First-principles data

* La2BiInO7 (Imma), temperature: 600 K: r2SCAN meta-GGA lattice thermal conductivity (a) 2.4 W/(m K), lattice thermal conductivity (b) 2.9 W/(m K), lattice thermal conductivity (c) 2.5 W/(m K)